{"compound": "amorphous SiO2 with 4.1 OH per nm²", "system": "reaction O-H* + O-SiH(NMe2)2* → (O)2SiH(NMe2)* + HNMe2 (later ligand exchange; following O-H* + SiH(NMe2)3 → O-SiH(NMe2)2* + HNMe2; the grafted Si is bonded to one O of the surface), 1.45 nm² cell", "method": "RPBE//r²SCAN+rVV10", "remark": "r2SCAN+rVV10 missed its lab check on barriers; one patch of a glass that a learned potential made", "ΔE‡ [eV]": 0.48, "ΔE‡_rev (adsorbed products) [eV]": 0.79}
{"compound": "otherwise clean Si(001)-2×1 at ε∥ = +3.0%", "system": "reaction PH2* → PH* + H* (decomposition of an adsorbed fragment; the group's H moves to a surface Si atom that is two bonds from its site, and its P atom bonds to a surface Si atom that is two bonds from its site) at the two atoms of one dimer (Si-PH2 and Si-H), 2.51 nm² slab cell", "method": "RPBE//r²SCAN+rVV10", "remark": "r2SCAN+rVV10 missed its lab check on barriers; a bare dimer is flat rather than buckled in some state; a spin crossing wasn't calculated; its electronic state is in doubt; on this stretched face a flat dimer may be lower", "reaction barrier referenced to the starting point of the path [eV]": 0.80, "overall barrier height, largest energy difference between any state and a later, higher one [eV]": 1.15}